{"compound": "Mn on the Co site at the Σ3 (112)[1-10] symmetric tilt GB in CaF₂-type CoSi2", "system": "2.89 solute atoms per nm²", "method": "r2SCAN + Landauer transport", "remark": "this method missed its lab check on pure metals' clean boundaries; the solute changed the boundary's structure; what a magnetic solute adds depends strongly on the functional; may not be converged", "spin-resolved specific resistance (spin up) [fΩ m²]": 4.53, "spin-down channel area-specific resistance [fΩ m²]": 4.05}